Simulation summary

SevenNet-l3i5 (machine-learned potential) predicts that orthorhombic La2PtAs (110) (Cmcm) (t_film = 8.1 Å) has a surface energy per unit area of 0.81 J/m2.

MACE-MPA-0+D3(BJ) (machine-learned potential) predicts that monoclinic Ba2Bi3SbO8 (Cm) has a heat of formation of -1.94 eV/atom.

r²SCAN+D3(BJ) gives a sheet of monoclinic WSTe (Pm) (number of layers: 1) an average nearest-neighbour interatomic distance of 2.506 Å, a height difference Δz between the highest and lowest atoms of 3.691 Å, a lattice parameter along the a axis of 3.354 Å and a b-axis length of 5.769 Å.

r2SCAN gives the Ba_Ta defect in cubic Ta (elemental tantalum) (Im-3m) (1/32 substitution) an average DOS within approximately ±0.4 eV of the Fermi level of 1.151 states/eV per atom.

HISS gives the neutral O_i defect in monoclinic CoNi2Cu5 (Pm) (supercell of 32 atoms) (remark: doubtful: the cells may be in different spin or electronic states, so their differences needn't come from the stated change) an average DOS within approximately ±0.4 eV of the Fermi level of 0.199 states/eV per atom, a spin polarization around the Fermi energy of -5.17 %, a total magnetic moment per cell of 14.57 μ_B and a maximum local spin moment of 1.913 μ_B.

LDA gives trigonal Na2MoCl6 (P-31m) (remark: doubtful: it includes the strain energy of another functional's geometry) a heat of formation of -1.64 eV/atom. As measured, Na2MoCl6 (phase not stated) has a formation enthalpy of -1376 kJ/mol (single crystal, 298 K).

BEEF-vdW predicts that monoclinic Ca3Pd2Sn3 (010) (C2/m) (t_film = 6.9 Å) (remark: doubtful: it includes the strain energy of another functional's geometry) has a surface energy per unit area of 0.98 J/m2.

HSE06 gives monoclinic MgBiS2Br (C2/m) a V/N of 24.1 Å³ per atom.

LDA gives a (001) film of Ni5GeAs2 (film thickness ~11 Å, plane indexed on the ordered lattice, Bi replacing the outermost As atoms) a work function φ of 4.28 eV.

r2SCAN predicts that the (010) surface of HfZrCoSi2 (C2/m) (7.7 Å film) has a work function φ of 4.30 eV.

HSE06 gives monoclinic Fe2Pt2Pd5 (010) (C2/m) (t_film = 3.8 Å) (remark: doubtful: the result may have an error that comes from the set-up or the analysis) a maximum local spin moment of 3.725 μ_B.

PET-OMat-S+D3(BJ) (machine-learned potential) predicts that orthorhombic CsAlH2 (Cmcm) (remark: without LO-TO splitting) has a highest Γ-point phonon frequency of 1594 cm-1.